Ca3Pt7Al2 (C2/m) by r2SCAN+SOC -> density of states within about 0.4 eV of the Fermi level 0.418 states/eV per atom
InCu3Au4Sn4 (C2/m), (100) surface, 13.2 Å film by HSE -> work function 4.48 eV
Cs2AgPbCl6 (I4/m), neutral Ag-on-Pb antisite, 40-atom cell, from the pure elements by optB88-vdW (remark: doubtful: it includes the strain energy of another functional's geometry) -> defect formation energy 2.35 eV
TiAgIn (C2/m), (100) surface, 21.4 Å film by GGA-PBEsol -> density of states within about 0.2 eV of the Fermi level 0.792 states/eV per atom, spin polarisation near the Fermi level 0.43 %, largest spin moment on one atom 0.709 μB